First-principles data

| Crystal | Space group | Theory | Predicted lowest 4f → 5d excitation energy of Eu²⁺ [eV] |
|---|---|---|---|
| Ca3Al2Si3O12 | Ia-3d | r²SCAN+U ΔSCF, scaled to measurement | 1.92 |